First-principles data

transition-state theory on HSE06-D3(BJ)//r²SCAN+rVV10 (no better than guessing on published processes) gives the initial uptake of tricarbonyl(trimethylenemethane)ruthenium after the inhibitor (dimethylamino)trimethylsilane (100 Pa; a layer with a one-molecule gap in each cell wherever it stays) on amorphous WO3 with 4.1 OH per nm² (a model of tungsten's native oxide) versus amorphous SiO2 with 4.1 OH per nm² (precursor at 10 Pa) (remark: r2SCAN+rVV10 missed its lab check on sticking probabilities; first steps on ideal surfaces, not a film's selectivity; one patch of a glass that a learned potential made; the reference surface relaxed to a lower form; the slab has a lower form; this approach missed its lab check on selectivity; uptake on SiO2 is rough; uptake on oxidised W is rough) a log10 of the uptake rate ratio, surface-oxidized W versus SiO$_2$, 150 °C of 3.6.
B2GP-PLYP-D3(BJ)//ωB97X-D3(BJ) gives the fragmentation of gaseous CH$_3$CHF$_2$ into CHF$_2$ and CH$_3$⁻ upon electron capture (parent molecule: 1,1-difluoroethane) (remark: not checked against measurements) a thermochemical threshold E$_{th}$(0 K) of 4.05 eV.
optB88-vdW//rev-vdW-DF2 gives the reaction Ru(cymene)(chd)* + O* → Ru(chd)* + cyclo[C(CH(CH3)2)CH(O)CHC(CH3)CHCH]* on Ru(0001) (chd: 1,3-cyclohexadiene, cymene: p-cymene) (remark: this method puts whole depositions too far uphill) a Δ$_r$E for separately adsorbed species of -1.14 eV.
DD-PBE0 on HSE06 geometries predicts that the P–P complex ($\mathrm{P_{Si}}$–$\mathrm{P_{Si}}$) in alpha-quartz silicon dioxide (P3$_2$21, #154) (charge +1, spin 1/2, about C1 symmetry, nucleus: Si with 4 O at 1.60 to 1.64 Å, 3.01 Å from the atom with the most spin) (remark: this charge is never the stable one) has a Voronoi spin population of the atom of 0.002 electrons.